First-principles data

MgLuAlO4 (R3m), neutral O vacancy (next to 1 Al and 3 Mg), 28-atom cell, from the pure elements
functional: DFT (PBEsol)
defect formation energy: 6.3 eV

Sr5InGe2 (Fmmm), neutral In-site vacancy (V_In), 32-atom supercell, elemental reference states
functional: DFT (PBEsol)
defect formation energy: 1.1 eV

La4PdRh3 (Cm)
functional: LAK
density of states within about 0.4 eV of the Fermi energy: 0.449 states/eV per atom

NbSiC2 (Pmn21), (100) facet, 6.3 Å thick film
functional: DFT (PBEsol)
VBM depth below vacuum: 4.3 eV

Hf2VC3 (I4/mmm), (001) facet, 13.3 Å thick film
functional: PET-OMAD-S (machine-learned potential)
surface energy per unit area: 1.7 J/m^2

AgCu2 (Fd-3m), In replacing Ag (In_Ag), 1/8 substitution
functional: DFT-LDA
density of states within about 0.4 eV of the Fermi energy: 0.327 states/eV per atom

CuInGa3 (P21/m), (010) surface, 7.8 Å film
functional: DFT (PBEsol)
vacuum work function: 4.3 eV

Au3Cu2, (001)-oriented film, film thickness ca. 13 Å, Miller indices {111} in the underlying tetragonal lattice, Pd substitution at the outermost Au positions
functional: DFT (r2SCAN)
calculated bandgap: 0.0 eV

BaIrGa2 (P63/mmc), (10-10) facet, 3.7 Å thick film
functional: vdW-DF-cx
vacuum work function: 2.9 eV

wolframite-type gallium tantalate (P2/c), Na replacing Ga (Na_Ga), 1/4 substitution
functional: DFT (PBEsol)
substitutional energy: 4.8 eV

Pd4Au3Sn (I4/mmm)
functional: DFT (r2SCAN)
unit-cell edge length a: 4.227 Å
c lattice constant: 14.75 Å
mass density: 14.31 g/cm^3
mean nearest-neighbour distance: 2.791 Å
minimum interatomic distance: 2.784 Å

TaWMoP3 (R3)
functional: rMS-RPBEl
density of states within about 0.4 eV of the Fermi energy: 0.443 states/eV per atom

Ca3Pd (Pnma), (010) facet, 9.6 Å thick film
functional: hybrid DFT (HSE06)
remark: doubtful: it includes the strain energy of another functional's geometry
surface energy per unit area: 0.5 J/m^2

V11Ir (Immm), (001) facet, 6.2 Å thick film
functional: hybrid DFT (HSE06)
calculated bandgap: 0.0 eV

BaMgAuAg (R3m), (11-20) facet, 7.1 Å thick film
functional: DFT (r2SCAN)
mean nearest-neighbour distance: 2.890 Å
distance between the top and bottom atomic planes of the slab: 4.878 Å
minimum interatomic distance: 2.661 Å

MoGeO4 (I41md), neutral Ge-on-Mo antisite, 24-atom cell
functional: r2SCAN+rVV10
density of states within about 0.4 eV of the Fermi energy: 0.151 states/eV per atom
spin polarisation in the vicinity of the Fermi level: 97.03 %
total spin magnetic moment of the cell: 6 Bohr magnetons
maximum local spin moment: 1.346 Bohr magnetons